Calculated properties

- gaseous MoCpMe(CO)3⁺, doublet, cation of: tricarbonyl(cyclopentadienyl)(methyl)molybdenum: ωB97X-D3(BJ) Hirshfeld α − β electron population of the cyclopentadienyl ligand 0.04, sum of Hirshfeld atomic spin populations over the methyl ligand 0.03, lowest net spin Nα − Nβ on one CO ligand (Hirshfeld partitioning) 0.08, highest integrated spin density on one carbonyl ligand (Hirshfeld partitioning) 0.09